First-principles data

| crystal | space group | method | result |
|---|---|---|---|
| NbZn3Al3 | No. 166 | r2SCAN | size of the Zn NMR quadrupolar coupling CQ 25.5 MHz; maximum zinc nuclear quadrupole resonance (NQR) frequency 7.24 MHz; principal EFG component Vzz at the Al site -3.77 ×10²¹ V/m²; asymmetry parameter of the electric field gradient at Al 0.68; size of the Al NMR quadrupolar coupling CQ 13.4 MHz; maximum aluminum nuclear quadrupole resonance (NQR) frequency 3.73 MHz |
| Rb3InPu3S8 | No. 166 | r2SCAN+rVV10 | size of the In NMR quadrupolar coupling CQ 9.94 MHz; maximum indium nuclear quadrupole resonance (NQR) frequency 1.66 MHz |
| Rb2Sc2ZrS6 | No. 12 | r2SCAN+rVV10 | size of the Sc NMR quadrupolar coupling CQ 0.644 MHz; maximum scandium nuclear quadrupole resonance (NQR) frequency 0.133 MHz; principal EFG component Vzz at the Zr site 0.73 ×10²¹ V/m²; asymmetry parameter of the electric field gradient at Zr 0.51; size of the Zr NMR quadrupolar coupling CQ 3.10 MHz; maximum zirconium nuclear quadrupole resonance (NQR) frequency 0.889 MHz |
| C6H7ClIN | Pca21 | r2SCAN+rVV10 | size of the I NMR quadrupolar coupling CQ 1869 MHz; maximum iodine nuclear quadrupole resonance (NQR) frequency 559 MHz; principal EFG component Vzz at the Cl site -1.57 ×10²¹ V/m²; asymmetry parameter of the electric field gradient at Cl 0.99; size of the Cl NMR quadrupolar coupling CQ 3.10 MHz; maximum chlorine nuclear quadrupole resonance (NQR) frequency 1.79 MHz |
| TlAgMgF6 | No. 102 | r2SCAN | size of the Mg NMR quadrupolar coupling CQ 1.78 MHz; maximum magnesium nuclear quadrupole resonance (NQR) frequency 0.521 MHz |
| C10H7Br2NO3S | No. 2 | r2SCAN+rVV10 | size of the S NMR quadrupolar coupling CQ 30.7 MHz; maximum sulfur nuclear quadrupole resonance (NQR) frequency 16.0 MHz |
| CaNiP2O7 | P-1 | r2SCAN+U | size of the Ni NMR quadrupolar coupling CQ 17.1 MHz; maximum nickel nuclear quadrupole resonance (NQR) frequency 8.54 MHz |
| Ba2Pt2Zn | No. 71 | r2SCAN | size of the Zn NMR quadrupolar coupling CQ 27.1 MHz; maximum zinc nuclear quadrupole resonance (NQR) frequency 7.46 MHz |
| PdCu2Al4 | No. 139 | r2SCAN | size of the Cu NMR quadrupolar coupling CQ 12.3 MHz; maximum copper nuclear quadrupole resonance (NQR) frequency 6.17 MHz; principal EFG component Vzz at the Al site 2.25 ×10²¹ V/m²; asymmetry parameter of the electric field gradient at Al 0.43; size of the Al NMR quadrupolar coupling CQ 7.96 MHz; maximum aluminum nuclear quadrupole resonance (NQR) frequency 2.31 MHz |
| Sr2CaZn3 | P4/mmm | r2SCAN | size of the Ca NMR quadrupolar coupling CQ 1.09 MHz; maximum calcium nuclear quadrupole resonance (NQR) frequency 0.233 MHz |
| Ga4GeSb2Se | I-42m | r2SCAN+rVV10 | size of the Ge NMR quadrupolar coupling CQ 6.96 MHz; maximum germanium nuclear quadrupole resonance (NQR) frequency 1.16 MHz; principal EFG component Vzz at the Sb site 3.30 ×10²¹ V/m²; asymmetry parameter of the electric field gradient at Sb 0.00; size of the Sb NMR quadrupolar coupling CQ 43.3 MHz; maximum antimony nuclear quadrupole resonance (NQR) frequency 13.0 MHz |
| ZnMoTeO6 | No. 18 | r2SCAN+rVV10 | size of the Mo NMR quadrupolar coupling CQ 5.11 MHz; maximum molybdenum nuclear quadrupole resonance (NQR) frequency 1.44 MHz; principal EFG component Vzz at the Te site -49.7 ×10²¹ V/m²; asymmetry parameter of the electric field gradient at Te 0.60 |
| Ca2NiC2 | No. 15 | r2SCAN | size of the Ni NMR quadrupolar coupling CQ 19.3 MHz; maximum nickel nuclear quadrupole resonance (NQR) frequency 9.69 MHz; principal EFG component Vzz at the C site -3.71 ×10²¹ V/m²; asymmetry parameter of the electric field gradient at C 0.10 |
| UH2Br2 | No. 12 | r2SCAN+rVV10 | size of the Br NMR quadrupolar coupling CQ 39.4 MHz; maximum bromine nuclear quadrupole resonance (NQR) frequency 19.8 MHz |
| Hf2AlN MAX phase | - | r2SCAN | size of the Al NMR quadrupolar coupling CQ 15.9 MHz; maximum aluminum nuclear quadrupole resonance (NQR) frequency 4.77 MHz; principal EFG component Vzz at the N site -0.17 ×10²¹ V/m²; asymmetry parameter of the electric field gradient at N 0.00; size of the N NMR quadrupolar coupling CQ 0.083 MHz; maximum nitrogen nuclear quadrupole resonance (NQR) frequency 0.062 MHz |
| Rb2LiGaAs2 | No. 72 | r2SCAN+rVV10 | size of the Li NMR quadrupolar coupling CQ 0.116 MHz; maximum lithium nuclear quadrupole resonance (NQR) frequency 0.060 MHz; principal EFG component Vzz at the Ga site 0.73 ×10²¹ V/m²; asymmetry parameter of the electric field gradient at Ga 0.76; size of the Ga NMR quadrupolar coupling CQ 3.00 MHz; maximum gallium nuclear quadrupole resonance (NQR) frequency 1.64 MHz |
| CaMnAs2O7 | P21/c | r2SCAN+U | size of the Mn NMR quadrupolar coupling CQ 52.9 MHz; maximum manganese nuclear quadrupole resonance (NQR) frequency 15.8 MHz |
| HfCrSi | No. 129 | r2SCAN | size of the Cr NMR quadrupolar coupling CQ 2.98 MHz; maximum chromium nuclear quadrupole resonance (NQR) frequency 1.49 MHz; principal EFG component Vzz at the Si site 0.26 ×10²¹ V/m²; asymmetry parameter of the electric field gradient at Si 0.00 |
| AuGaO2 | No. 166 | r2SCAN | size of the O NMR quadrupolar coupling CQ 2.67 MHz; maximum oxygen nuclear quadrupole resonance (NQR) frequency 0.800 MHz |
| V3CrMn2 | No. 123 | r2SCAN | size of the Mn NMR quadrupolar coupling CQ 8.05 MHz; maximum manganese nuclear quadrupole resonance (NQR) frequency 2.41 MHz |
| CsRbPaBr6 | No. 163 | r2SCAN+rVV10 | size of the Rb NMR quadrupolar coupling CQ 11.1 MHz; maximum rubidium nuclear quadrupole resonance (NQR) frequency 5.54 MHz; principal EFG component Vzz at the Br site 7.92 ×10²¹ V/m²; asymmetry parameter of the electric field gradient at Br 0.52; size of the Br NMR quadrupolar coupling CQ 59.1 MHz; maximum bromine nuclear quadrupole resonance (NQR) frequency 30.9 MHz |
| TiPd8Zn2 | C2/m | r2SCAN | size of the Zn NMR quadrupolar coupling CQ 5.60 MHz; maximum zinc nuclear quadrupole resonance (NQR) frequency 1.64 MHz |
| CaPdSi3 | No. 107 | r2SCAN | size of the Pd NMR quadrupolar coupling CQ 63.6 MHz; maximum palladium nuclear quadrupole resonance (NQR) frequency 19.1 MHz |
| Ca6In2NS | No. 225 | r2SCAN+rVV10 | size of the In NMR quadrupolar coupling CQ 0.944 MHz; maximum indium nuclear quadrupole resonance (NQR) frequency 0.157 MHz; principal EFG component Vzz at the N site -0.119 ×10²¹ V/m²; asymmetry parameter of the electric field gradient at N 0.00; size of the N NMR quadrupolar coupling CQ 0.059 MHz; maximum nitrogen nuclear quadrupole resonance (NQR) frequency 0.044 MHz |
| V3AsTe3 | No. 176 | r2SCAN | size of the As NMR quadrupolar coupling CQ 17.2 MHz; maximum arsenic nuclear quadrupole resonance (NQR) frequency 8.61 MHz; principal EFG component Vzz at the Te site -9.50 ×10²¹ V/m²; asymmetry parameter of the electric field gradient at Te 0.70 |
| MgZr6N | No. 2 | r2SCAN | size of the N NMR quadrupolar coupling CQ 0.484 MHz; maximum nitrogen nuclear quadrupole resonance (NQR) frequency 0.468 MHz |
| CoNi14Al | No. 38 | r2SCAN | size of the Al NMR quadrupolar coupling CQ 0.480 MHz; maximum aluminum nuclear quadrupole resonance (NQR) frequency 0.142 MHz |
| Y3MgAg3In2 | Amm2 | r2SCAN | size of the In NMR quadrupolar coupling CQ 135 MHz; maximum indium nuclear quadrupole resonance (NQR) frequency 22.4 MHz |
| RbNaNpCl6 | No. 163 | r2SCAN+U | size of the Na NMR quadrupolar coupling CQ 0.330 MHz; maximum sodium nuclear quadrupole resonance (NQR) frequency 0.165 MHz; principal EFG component Vzz at the Cl site 4.99 ×10²¹ V/m²; asymmetry parameter of the electric field gradient at Cl 0.40; size of the Cl NMR quadrupolar coupling CQ 9.86 MHz; maximum chlorine nuclear quadrupole resonance (NQR) frequency 5.06 MHz |
| SrZn3(CO3)4 | No. 155 | r2SCAN | size of the Zn NMR quadrupolar coupling CQ 2.90 MHz; maximum zinc nuclear quadrupole resonance (NQR) frequency 0.829 MHz |
| BaZnSbF7 | P21/c | r2SCAN | size of the Zn NMR quadrupolar coupling CQ 19.4 MHz; maximum zinc nuclear quadrupole resonance (NQR) frequency 5.75 MHz; principal EFG component Vzz at the Sb site -22.5 ×10²¹ V/m²; asymmetry parameter of the electric field gradient at Sb 0.24; size of the Sb NMR quadrupolar coupling CQ 296 MHz; maximum antimony nuclear quadrupole resonance (NQR) frequency 87.7 MHz |
| K2MnIn2O6 | C2/m | r2SCAN+U | size of the Mn NMR quadrupolar coupling CQ 6.99 MHz; maximum manganese nuclear quadrupole resonance (NQR) frequency 1.88 MHz; principal EFG component Vzz at the In site 8.51 ×10²¹ V/m²; asymmetry parameter of the electric field gradient at In 0.03; size of the In NMR quadrupolar coupling CQ 159 MHz; maximum indium nuclear quadrupole resonance (NQR) frequency 26.5 MHz |